Computed values

HISS predicts that F on N's site next to Ge on Ga's site in wurtzite GaN (space group P63mc) (net spin 0 μB at charge +3 and 1 μB at charge +2) (remark: one charge is never the lowest (negative U); the pair isn't bound at some charges) has a mass-weighted displacement ΔQ between the charge states (+3/+2) of 4.10 amu^½ Å and a largest displacement of an atom between the charge states (+3/+2) of 0.82 Å.
HSE06 hybrid DFT predicts that the Si vacancy near the interface of a SiO$_{2}$ layer on 4H-SiC(1-100) (4H-SiC region, 5.6 Å from interface no. 2, 4 C in the site's first coordination shell) (remark: one site in one model; the defect moves or rebonds away from this site; this method missed its lab check; includes rebonding) has a mass-weighted displacement ΔQ between the charge states (+1/-1) of 9.4 amu^½ Å.
DD-r2SCAN gives vanadium (V, which isn't a vacancy) on Ga's site in β-Ga2O3 (space group C2/m) (on the Ga site with 4 O neighbours at a mean 1.84 Å, net spin 0 μB at charge +2 and 1 μB at charge +1, in a metastable form at charge +1) a mass-weighted displacement ΔQ between the charge states (+2/+1) of 2.05 amu^½ Å and a largest displacement of an atom between the charge states (+2/+1) of 0.16 Å.
HSE06 hybrid DFT predicts that Zn_Si close to the interface of the a-SiO$_{2}$/a-InGaZnO$_{4}$ heterostructure, model no. 2 (1.9 Å from interface 2 in a-SiO$_{2}$, coordinated by 4 O) (remark: one site in one model; a metastable level; includes a wider rearrangement of the stack; involves a charge at which the stack's own anions bond to each other; this method missed its lab check; includes rebonding) has a mass-weighted displacement ΔQ between the charge states (0/-1) of 22.6 amu^½ Å.
r2SCAN meta-GGA predicts that a Bi substitutional on In in InP (net magnetization 0 μB (q = +2), 1 μB (q = +1)) has a mass-weighted displacement ΔQ between the charge states (+2/+1) of 1.50 amu^½ Å and a largest displacement of an atom between the charge states (+2/+1) of 0.07 Å.
r2SCAN meta-GGA gives W on Al's site in wurtzite AlN (space group P63mc) (net spin 4 μB at charge -1 and 5 μB at charge -2) a mass-weighted displacement ΔQ between the charge states (-1/-2) of 5.02 amu^½ Å and a largest displacement of an atom between the charge states (-1/-2) of 0.33 Å.
HSE06 hybrid DFT gives a Ge dangling bond (backed by three O) near the interface of GeO2 on Ge(110) (2.0 Å into the amorphous GeO2 from interface 2) (remark: one site in one model; one charge is only metastable; this method missed its lab check; includes rebonding) a mass-weighted displacement ΔQ between the charge states (+1/0) of 16.0 amu^½ Å.
r2SCAN meta-GGA predicts that a Mg substitutional on Si adjacent to a Mg substitutional on Si in 4H-SiC (space group P6$_{3}$mc) (hexagonal and quasi-cubic Si sites, net spin 5 μB at charge +1 and 4 μB at charge 0, metastable configuration at charge 0) (remark: the spin is unsure; one charge would lose its carrier to a band) has a mass-weighted displacement ΔQ between the charge states (+1/0) of 0.42 amu^½ Å and a largest displacement of an atom between the charge states (+1/0) of 0.03 Å.
HSE06 hybrid DFT predicts that C on Si's site in beta-Si3N4 (space group P63/m) (net spin 0 μB at charge -2 and 1 μB at charge -3) (remark: one charge is never the lowest (negative U)) has a mass-weighted displacement ΔQ between the charge states (-2/-3) of 5.43 amu^½ Å and a largest displacement of an atom between the charge states (-2/-3) of 0.91 Å.
HSE06 hybrid DFT predicts that a Tc substitutional on Ti in tetragonal TiSrO$_{3}$ (space group I4/mcm) (net magnetization 0 μB (q = +3), 1 μB (q = +2)) (remark: depends on the cell's size; may include a distortion of the host itself) has a mass-weighted displacement ΔQ between the charge states (+3/+2) of 2.09 amu^½ Å and a largest displacement of an atom between the charge states (+3/+2) of 0.11 Å.
r2SCAN meta-GGA predicts that a Si substitutional on Hf adjacent to an O vacancy defect in m-HfO$_{2}$ (O site type: 3 × Hf at mean 2.08 Å, spin polarization 0 μB at q = +2 and 1 μB at q = +1) (remark: one charge is never the lowest (negative U)) has a mass-weighted displacement ΔQ between the charge states (+2/+1) of 4.82 amu^½ Å and a largest displacement of an atom between the charge states (+2/+1) of 0.41 Å.
HISS gives a Rh substitutional on Ti in rutile TiO$_{2}$ (net magnetization 3 μB (q = +2), 2 μB (q = +1)) (remark: depends on the cell's size) a mass-weighted displacement ΔQ between the charge states (+2/+1) of 4.18 amu^½ Å and a largest displacement of an atom between the charge states (+2/+1) of 0.20 Å.
HSE06 hybrid DFT predicts that O interstitial near the amorphous ZrO$_{2}$/amorphous Al$_{2}$O$_{3}$ interface (charge-dependent bonding (+2: 2 Al + 1 O, -2: 3 Al), 2.6 Å within a-Al$_{2}$O$_{3}$ from interface 2) (remark: one site in one model; the defect moves or rebonds away from this site; not converged with the cell's size; its depth differs with its charge; this method missed its lab check; includes rebonding) has a mass-weighted displacement ΔQ between the charge states (0/-2) of 14.7 amu^½ Å.
r2SCAN meta-GGA gives a C substitutional on Si adjacent to an O vacancy defect in alpha-quartz SiO$_{2}$ (M$_{tot}$ = 0 μ_B at q = +2, M$_{tot}$ = 1 μ_B at q = +1, metastable state at q = +1) (remark: one charge is never the lowest (negative U); an unsure charge correction) a mass-weighted displacement ΔQ between the charge states (+2/+1) of 2.60 amu^½ Å and a largest displacement of an atom between the charge states (+2/+1) of 0.39 Å.
HSE06 hybrid DFT predicts that a vacant oxygen site near the boundary between (11-20)-oriented ZnO and its amorphous Al$_{2}$O$_{3}$ overlayer (1.7 Å from interface 1 in a-Al$_{2}$O$_{3}$, coordinated by 3 Al) (remark: one site in one model; one charge is only metastable; a nearby site is lower; a lower state of another sort isn't counted; a lower structure may be missing; this method missed its lab check; includes rebonding) has a mass-weighted displacement ΔQ between the charge states (+2/0) of 14.5 amu^½ Å.
DD-r2SCAN gives a F substitutional on O adjacent to an O vacancy defect in alpha-Al$_{2}$O$_{3}$ (space group R-3c) (net magnetization 1 μB (q = 0), 0 μB (q = -1)) a mass-weighted displacement ΔQ between the charge states (0/-1) of 1.58 amu^½ Å and a largest displacement of an atom between the charge states (0/-1) of 0.17 Å.